Computed values

With r²SCAN, we obtain for BeCu4 (P21/m) a formation energy of -0.01 eV/atom. With r²SCAN, we obtain for delafossite CuGaO2 (R-3m) a formation energy of -1.50 eV/atom. Calculations on Al8Ag55Mo (P4/mmm) with r²SCAN yield a formation energy of 0.00 eV/atom. Calculations on K2Mg[B6O7(OH)6]2·4H2O (P-1) with r²SCAN yield a formation energy of -1.91 eV/atom.